Task: estimate the DFT-HSE06 result for a C atom (bonded to 1 C at 1.53 Å and 3 Si at 1.92 to 2.03 Å; 0.8 Å from the defect's centre; 1.3 Å into the 4H-SiC from the interface at the Si face (0001) of 4H-SiC) at a regular C-C bond (charge +2; 1.2 Å into the 4H-SiC from the interface at the Si face (0001) of 4H-SiC) in a stack of 4H-SiC/SiO2 heterostructure formed on the polar faces (model no. 4) (remark: one small model of the interface; a bond of the stack has broken).
Answer: IAO partial charge on C in the ground state -0.75 e

Q: What does LAK with a full core hole on r²SCAN geometries give for an O atom (neighbours In at 2.13 Å (which has 5 O), In at 2.16 Å (5 O), Ga at 2.20 Å (5 O), In at 2.33 Å (5 O); 2.44 Å from the defect) at an O vacancy (charge +2; the missing O was bonded to 4 In; nearest metals In at 2.1 Å, In at 2.5 Å, In at 2.6 Å, In at 2.7 Å and Zn at 3.6 Å) in amorphous In-Ga-Zn oxide (In:Ga:Zn = 2:1:1) (1 eV broadening, energy scale calibrated to ZnO's measured peak) (remark: not checked against measurements; a learned potential made the glass)?
A: The O K-edge XANES peak height (absolute cross section, peak 1 of 3) is 0.99 Mb, the O K-edge XAS intensity at the top of peak 2 of 3 (as a cross section) is 0.50 Mb and the σ_abs at the 3rd of 3 O K-edge peaks is 0.68 Mb.

Q: What does r²SCAN+rVV10 give for a C atom (bonded to H and 2 C, and to Ni of the surface; one of 4 alike) of intact adsorbed CpH on bare NiAl(110) (coverage 1.08 per nm²)?
A: The bonded C–H distance is 1.08 Å, the shortest C-C bond distance is 1.43 Å, the largest bond length d(C–C) is 1.53 Å, the distance from adsorbate C to the bonded surface Ni atom is 2.08 Å and the vertical position with respect to the top non-H surface atom prior to adsorption is 2.0 Å.

Q: What does r²SCAN on r²SCAN+rVV10 geometries give for a C atom (in C12H14Hf; bonded to 3 H and C; 1.1 Å above the adsorbate-free surface's top heavy atom) of the adsorbed product of the step O-H* + O-Hf(MeCp)2(OMe)* → (O)2Hf(MeCp)2* + MeOH (earlier: Hf(MeCp)2Me(OMe) binds at O-H and loses Me as CH4) on (-111)-oriented monoclinic HfO2 after surface hydroxylation (2.3 × 10¹⁴ terminal and 2.3 × 10¹⁴ bridging OH groups/cm²) (surface concentration Γ = 0.76 nm⁻²) (remark: the product may have lower forms)?
A: The atoms-in-molecules (AIM) charge on C in the ground state is 0.02 e, the Bader charge on C in the core-hole state, including the charge of the hole is -1.13 e and the Bader electrons gained by the adsorbate upon core-hole creation (overestimates the charge transfer) is 0.12.

Task: estimate the transition-state theory on HSE06-D3(BJ)//r²SCAN+rVV10 result for the reaction SiH4(g) → SiH3* + H* (dissociative adsorption) at two bonded surface atoms (bare Si and bare Si) on H-covered Si(110) surface, apart from the reacting sites (1.25 nm² slab cell) (remark: r2SCAN+rVV10 missed its lab check on barriers).
Answer: log₁₀ of the rate of crossing the barrier from the gas, per free site, in s⁻¹, at p = 1 Torr and T = 400 °C 2.8, log₁₀ of the rate of crossing the barrier from the gas, per free site, in s⁻¹, at p = 1 Torr and T = 600 °C 2.8, log₁₀ of the rate of crossing the barrier from the gas, per free site, in s⁻¹, at p = 1 Torr and T = 800 °C 2.8, log₁₀ of the rate of crossing the barrier from the gas, per free site, in s⁻¹, at p = 1 Torr and T = 1000 °C 2.9, log10 k (s⁻¹) for barrier crossing from the adsorbed state, 400 °C 9.3 and log10 k (s⁻¹) for barrier crossing from the adsorbed state, 600 °C 9.9

Task: estimate the r²SCAN+rVV10 result for one Xe atom in hydrogenated amorphous silicon carbonitride (SiCN:H) with 39% H (modelled as Si36N22C28H54) (at one cell's lowest site, centred 2.11 Å from the nearest atom of the undisturbed glass, closest contact Xe to H 2.76 Å) (remark: not checked against measurements; the glass is a bond-switching model).
Answer: dissolution energy (referenced to the free gas, negative if favorable) 0.21 eV and ZPE correction to E_sol 0.01 eV

Q: What does HISS + transition-state theory with a kT/h prefactor give for a Si dangling bond back-bonded to three Si atoms near the Al2O3/Si(001) interface (0.5 Å into the Si from interface 2, the lower (001) face of Si against Al2O3, total charge 0, reaction: Si-H → bare Si + H in a nearby bond) (remark: one path at one site in one model; the same calculation in HSE06 missed its lab check)?
A: The log₁₀ of the forward reaction rate (s⁻¹) including zero-point energy at 125 °C is -20.5, the log₁₀ of the forward reaction rate (s⁻¹) including zero-point energy at 400 °C is -6.6, the log10(k_rev/s⁻¹) with zero-point energy correction at 125 °C is 2.8 and the log10(k_rev/s⁻¹) with zero-point energy correction at 400 °C is 7.2.

Task: estimate the DFT-HSE06 result for the O_N-V_N associate in disilicon dinitride oxide (Si2N2O) [Cmc2_1] (lowest-energy configuration for each charge state) (remark: not checked against measurements).
Answer: defect relaxation volume for q = 0 -2.2 Å³, slope of the defect formation energy versus biaxial strain in the (001) plane (tensile positive) for charge state 0 -128 meV/% and slope of defect formation energy vs. axial tensile strain, uniaxial stress in the [100] direction, q = 0 -16 meV/%

Task: estimate the rev-vdW-DF2//r²SCAN+rVV10 result for hexafluorobutadiene adsorbed on AlN(0001), with NH2 on three in four of the top Al atoms and NH3 on the rest (coverage 1.00 per nm², reacted: split into C4HF5 (with H from the surface, on N) and F (unbound), 1 C-F bond opened) (remark: not checked against measurements; the slab has an unscreened polarization field; other products may be lower).
Answer: energy of reactive adsorption from the gas phase, negative for exothermic adsorption -2.30 eV

Q: What does B2GP-PLYP-D3(BJ)//ωB97X-D3(BJ) give for the gas-phase dissociative electron attachment e⁻ + GaMe2(OH) → GaMe2 + OH⁻ (remark: not checked against measurements)?
A: The 0 K thermochemical threshold energy is 2.95 eV.

Task: estimate the CCSD(T)//ωB97X-D3(BJ) result for the gas-phase dissociative ionization e⁻ + AlH2(NMe3) → AlH(NMe3)⁺ + H + 2 e⁻ (remark: not checked against measurements).
Answer: 0 K thermochemical threshold energy 8.79 eV

Q: What does DFT-PBEsol give for nonpolar orthorhombic Pbcn Hf0.5Zr0.5O2 co-doped with 3.12% Ga on the cation sublattice and 1.56% F on the anion sublattice (stress-free, Zr16Hf15GaO63F SQS supercell, one configuration) (remark: not checked against measurements)?
A: The shortest lattice parameter of the pseudocubic cell is 4.940 Å, the intermediate pseudocubic lattice parameter is 5.190 Å and the length of the longest pseudocubic cell edge is 5.687 Å.

Q: What does DFT-PBEsol give for the step along [-111] on the (211) surface of molybdenum (Mo) [Im-3m] (stepped (523) face without reconstruction, monolayer steps, 11.1 Å terrace width, mean of the 8-coordinate Mo atoms counting bonds up to 3.25 Å)?
A: The displacement Δz from the ideal bulk site along the outward normal of the vicinal surface is -0.19 Å, the average change from bulk in the lengths of bonds to neighboring atoms is -2.8 % and the centroid of the occupied d-projected DOS with respect to E_F is -2.20 eV.

Q: What does transition-state theory on HSE06-D3(BJ)//r²SCAN+rVV10 give for the etch step (*O)3Si(OCH3) + HF(g) + H2O(g) → (*O)3SiF + CH3OH(g) + H2O(g) (HF replacing OCH3, with H2O as the proton's relay) on α-cristobalite SiO2(101) at a single-silanol coverage of 4.9 groups/nm² (periodic slab with a lateral area of 1.63 nm²) (remark: r2SCAN+rVV10 missed its lab check on barriers)?
A: The log₁₀ of the surface reaction rate constant k (s⁻¹) from the adsorbed state at 25 °C is -11.8, the log₁₀ of the surface reaction rate constant k (s⁻¹) from the adsorbed state at 250 °C is -2.2 and the log₁₀ of the surface reaction rate constant k (s⁻¹) from the adsorbed state at 600 °C is 2.9.

Task: estimate the rev-vdW-DF2//r²SCAN+rVV10 result for the reaction O-[C3H9Si]* + Mo(MeCp)(CO)2(NO) → O-Mo(CO)2(NO)* + [C3H9Si]MeCp (Mo(MeCp)(CO)2(NO) = dicarbonyl(methylcyclopentadienyl)(nitrosyl)molybdenum) at a full inhibitor layer of (dimethylamino)trimethylsilane (bound by SiMe3(NMe2) + H* → SiC3H9* + C2H7N; 2.7 per nm²), less one molecule per cell, on a-Al2O3 with an OH site density of 7.2 sites/nm² (lateral cell area: 1.11 nm²) (remark: not checked against measurements; one patch of a glass that a learned potential made; the slab has a lower form).
Answer: E_TS relative to the separated reactants 2.49 eV, E_a from the adsorbed state 3.16 eV, reaction energy from the separated reactants to the adsorbed products 1.55 eV and energy of the separated products relative to the separated reactants 1.81 eV

Q: What does r²SCAN+rVV10 give for the band of the symmetric Zn-F stretch of F bonded to three Zn (mixed with the motion of the slab's own bonds; 6 modes per cell) on fluorinated wurtzite ZnO(0001), with 5.6 bridging F per nm² (lateral cell size 1.1 nm²) (remark: not checked against measurements; the slab has an unscreened polarization field; less sure, as it couples to atoms that were held)?
A: The absolute IR intensity A per cell (E-field perpendicular to the surface) is 98 km/mol.

Task: estimate the harmonic transition-state theory on RPBE//rev-vdW-DF2 result for the reaction Co(CH3NC(CH3)NCH2)* → Co* + CH3NC(CH3)NCH2* on Co/Si-terminated CoSi(100) precovered with 6.8 SiCl per nm² (simulation cell of 1.17 nm² in the surface plane) (remark: the layer rearranges into a higher form than its reference, and a lower one may exist; an adsorbed state may be short-lived; the layer has a lower arrangement that the search missed; the saddle has no imaginary mode on a rigid slab; the layer rearranges into a lower form than its reference).
Answer: log10 of the site-normalized backward rate constant in s⁻¹ at unit coverages, 300 °C 6.4

Task: estimate the harmonic transition-state theory on r²SCAN+rVV10//rev-vdW-DF2 result for AlFI2(ads) → AlI2(ads) + F(ads) on CoAl(110) with mixed Al/Co termination (remark: the same calculation in rev-vdW-DF2 missed its lab check on barriers; the energy of spin polarization is rev-vdW-DF2's; the barrier may be too low, as DFT didn't follow the whole path; the slab's lower magnetic state isn't used).
Answer: log10 of the reactive sticking coefficient at 300 °C 0.0

Task: estimate the PBEsol ΔSCF on r²SCAN+rVV10 geometries result for an O atom (in OH; bonded to H, and to Ta of the surface) of reacted acetylacetone (enol) (split into C5H7O (on Ta) and OH (on Ta)) on bare cubic TaN(100), distorted (coverage 0.65 per nm²) (remark: its lab check passed, but had no case like this; the thin slab distorts; the surface is metastable, as it has a lower form; the slab is probably too thin, so it may be 0.4 eV off; other products may be lower).
Answer: O 1s binding energy (referenced to the Fermi level, calibrated to one measured line) 531.19 eV

Task: estimate the PBE0-D3(BJ)//ωB97X-D3(BJ) result for the gas-phase ion-pair formation e⁻ + SnH3(NEt2) → SnH3⁻ + NEt2⁺ (rearranged) + e⁻ (remark: not checked against measurements).
Answer: 0 K thermochemical threshold energy 5.71 eV

Task: estimate the DFT-r2SCAN result for the intrinsic stacking fault on (111) in cadmium telluride (CdTe) [F-43m] (in-plane biaxial strain of −2% (negative = compressive)) (remark: not checked against measurements).
Answer: fault energy per unit area 6.9 mJ/m²

Task: estimate the optB88-vdW//rev-vdW-DF2 result for CNH2 on tetragonal WSi2(112) with Si termination (remark: the same calculation in rev-vdW-DF2 missed its lab check).
Answer: formation energy w.r.t. CH4(g) + NH3(g) + H2(g) 1.56 eV

Task: estimate the a collision-limit estimate on ωB97M(2)//PBE0-D3(BJ) result for the gas-phase reaction Hf(NMe2)2(OH)2 → Hf(NMe2)2(OH) + OH (remark: not checked against measurements).
Answer: log₁₀ of the upper-bound high-pressure-limit rate coefficient in s⁻¹ at 200 °C -43.0, log₁₀ of the upper-bound high-pressure-limit rate coefficient in s⁻¹ at 300 °C -32.5 and log₁₀ of the upper-bound high-pressure-limit rate coefficient in s⁻¹ at 400 °C -25.2

Task: estimate the r²SCAN + T-matrix and Boltzmann transport result for a Sb_Ga center in beta-gallium oxide (oct. Ga site, uncharged, defect conc. 1E20/cm³, direction-averaged) (remark: this method missed its lab check).
Answer: LTC at 300 K with the defect modelled solely by its mass difference ΔM 17.8 W/(m K) and lattice thermal conductivity at 300 K with defect scattering from force-constant changes only 14.2 W/(m K)